Calculated properties

According to PBEsol, NaCl-type AgCl (001) (slab thickness = 21.8 Å) has a surface energy γ of 0.2 J/m^2.
According to PBE, the (11-20) face of α-alane (AlH<sub>3</sub>) (slab thickness = 6.6 Å) (remark: doubtful: it includes the strain energy of another functional's geometry) has a surface energy γ of 0.6 J/m^2.
Experimentally, SiO2 (amorphous) has a mean surface energy of 0.26 J/m² (siloxane (Si-O-Si) surface). At the PBE level, the (100) surface of α-cristobalite SiO2 (P41212) (12.7 Å film) shows a surface energy γ of 1.9 J/m^2.
According to r²SCAN+D3(BJ)-ATM, hexagonal La<sub>2</sub>O<sub>3</sub> (0001) (slab thickness = 18.6 Å) has a surface energy γ of 0.9 J/m^2.
At the PET-OMAD-S+D3(BJ) (machine-learned potential) level, tetragonal AgInSe<sub>2</sub> (110) (slab thickness = 10.9 Å) shows a surface energy γ of 0.5 J/m^2.
At the rev-vdW-DF2 level, Cs<sub>2</sub>PdPt<sub>2</sub>Se<sub>4</sub> (110) (Fmmm) (slab thickness = 5.7 Å) (remark: doubtful: it includes the strain energy of another functional's geometry) shows a surface energy γ of 0.8 J/m^2.
According to PBE, the (11-20) surface of SrSnMoO6 (P312) (10.7 Å film) (remark: doubtful: it includes the strain energy of another functional's geometry) has a surface energy γ of 0.7 J/m^2.
According to RPBE, the (100) surface of ZrTiO4 (Pmma) (7.8 Å film) (remark: doubtful: it includes the strain energy of another functional's geometry) has a surface energy γ of 0.5 J/m^2.
According to vdW-DF, PtPdSi<sub>2</sub> (010) (Pmn2<sub>1</sub>) (slab thickness = 16.6 Å) has a surface energy γ of 1.4 J/m^2.
At the r²SCAN+D4 level, ordered In<sub>0.5</sub>Al<sub>0.5</sub>N (11-20) (R-3m) (slab thickness = 7.7 Å) shows a surface energy γ of 2.4 J/m^2.
According to optB88-vdW, CaAgZn (001) (C2/m) (slab thickness = 5.3 Å) (remark: doubtful: it includes the strain energy of another functional's geometry) has a surface energy γ of 0.9 J/m^2.
At the MACE-MPA-0 (machine-learned potential) level, Pt<sub>3</sub>Pd<sub>2</sub> (10-11) (R-3m) (slab thickness = 9.5 Å) shows a surface energy γ of 1.9 J/m^2.
Experiment gives Ni (Fm-3m) a mean surface energy of 2.3 J/m². At the CHGNet 0.3.0 (machine-learned potential) level, hcp Ni (10-10) (slab thickness = 17.2 Å) shows a surface energy γ of 1.8 J/m^2.
According to PET-OMat-S (machine-learned potential), α-MoSi<sub>2</sub> (001) (I4/mmm) (slab thickness = 15.7 Å) has a surface energy γ of 2.1 J/m^2.
According to PBE, ordered Sn<sub>0.5</sub>Ge<sub>0.5</sub>O<sub>2</sub> (001) (P2<sub>1</sub>/c) (slab thickness = 5.0 Å) has a surface energy γ of 1.0 J/m^2.
According to PBEsol, Pd<sub>2</sub>AuSn<sub>2</sub> (11-20) (P3m1) (slab thickness = 8.9 Å) has a surface energy γ of 0.9 J/m^2.
At the MACE-MPA-0 (machine-learned potential) level, CoPtSi<sub>4</sub> (11-20) (R-3m) (slab thickness = 3.9 Å) shows a surface energy γ of 1.3 J/m^2.
At the PBEsol+U level, 1T-Li<sub>2</sub>MnO<sub>2</sub> (0001) (slab thickness = 15.7 Å) (remark: doubtful: it includes the strain energy of another functional's geometry) shows a surface energy γ of 0.6 J/m^2.
At the LDA level, GaAlAsSb (11-20) (P3m1) (slab thickness = 6.3 Å) (remark: doubtful: it includes the strain energy of another functional's geometry) shows a surface energy γ of 0.6 J/m^2.
At the PBEsol level, B<sub>2</sub>Te<sub>5</sub> (100) (I4/m) (slab thickness = 8.0 Å) (remark: doubtful: it includes the strain energy of another functional's geometry) shows a surface energy γ of 0.2 J/m^2.
At the r²SCAN+rVV10 level, YSc<sub>2</sub>In<sub>2</sub>N<sub>5</sub> (010) (Imm2) (slab thickness = 6.9 Å) shows a surface energy γ of 1.3 J/m^2.
According to PET-OMat-S (machine-learned potential), wurtzite AlAs (10-10) (slab thickness = 7.0 Å) has a surface energy γ of 0.6 J/m^2.
According to PBE, the (101) face of tetrataenite (NiFe) (slab thickness = 12.3 Å) has a surface energy γ of 2.1 J/m^2.
At the PBEsol level, the (010) surface of In4AlAs2Sb3 (Cm) (4.5 Å film) shows a surface energy γ of 0.4 J/m^2.
At the PBEsol level, η2-AlCu (100) (C2/m) (slab thickness = 3.9 Å) shows a surface energy γ of 1.5 J/m^2.
According to MACE-MPA-0 (machine-learned potential), the (001) surface of Al2Si2O7 (C2/c) (4.4 Å film) has a surface energy γ of 1.4 J/m^2.
At the PBE level, rock salt NiH (001) (slab thickness = 5.6 Å) shows a surface energy γ of 1.3 J/m^2.
At the MEAM (force field) level, PdNi<sub>2</sub> (10-10) (P-3m1) (slab thickness = 11.4 Å) shows a surface energy γ of 1.5 J/m^2.
According to r²SCAN+rVV10, NbVO<sub>5</sub> (010) (Cm) (slab thickness = 3.7 Å) has a surface energy γ of 0.7 J/m^2.
At the LDA level, RbLiO (11-20) (P6<sub>3</sub>/mmc) (slab thickness = 6.8 Å) shows a surface energy γ of 0.6 J/m^2.
According to PET-OMat-S (machine-learned potential), Ga<sub>2</sub>NP (11-20) (P3m1) (slab thickness = 3.6 Å) has a surface energy γ of 0.2 J/m^2.
According to PBE, ordered WGe<sub>0.5</sub>Si<sub>1.5</sub> (010) (Amm2) (slab thickness = 4.6 Å) has a surface energy γ of 2.0 J/m^2.